Simulation summary

DFT (PBEsol) gives neutral V_Ag in hexagonal BaAgBi (P-6m2) (24-atom cell) a density of electronic states g(E) within roughly 0.4 eV on either side of the Fermi level of 0.375 states/eV per atom.

MS-PBEl predicts that C_N (site 3 of 5) in rhombohedral HfZrTi3N5 (R3m) (20% C) has a density of electronic states g(E) within roughly 0.4 eV on either side of the Fermi level of 0.342 states/eV per atom.

r2SCAN meta-GGA gives tetragonal Cs2IrCl4IBr (I4mm) a density of electronic states g(E) within roughly 0.4 eV on either side of the Fermi level of 0.578 states/eV per atom, a degree of spin polarisation around EF of -48.57 %, a highest spin moment of any atom of 0.580 μ_B and an energy of mixing ΔE_mix (reference states: Cs2IrCl4Br2 and Cs2IrCl4I2, both in space group I4/mmm) of 2.265 meV atom⁻¹.

r2SCAN meta-GGA gives neutral V_Ni (next to 2 Ag, 7 Co and 3 Ni) in monoclinic Co4Ni3Ag (P2/m) (32-atom cell) a density of electronic states g(E) within roughly 0.4 eV on either side of the Fermi level of 0.899 states/eV per atom, a degree of spin polarisation around EF of -69.41 %, a total magnetic moment per cell of 38.21 μ_B and a highest spin moment of any atom of 2.085 μ_B.